When Cu2ZnGeSe2S2 (C2) is calculated with HSE06, the ΔH_mix relative to Cu2ZnGeSe4 (I-42m) and Cu2ZnGeS4 (I-42m) is 4.428 meV per atom.